| Compound | System | Functional | ΔE_ZPE upon adsorption [eV] | sum of net atomic Bader charges over the adsorbate [e] | ΔΦ_ads at an area of 1.57 nm² per adsorbate [eV] | Highest-frequency harmonic mode of the adsorbate [cm-1] |
|---|---|---|---|---|---|---|
| Hhfac adsorbed on Rh(111) | Hhfac: hexafluoroacetylacetone (enol) | rev-vdW-DF2 | -0.03 | -0.74 | 0.16 | 3054 |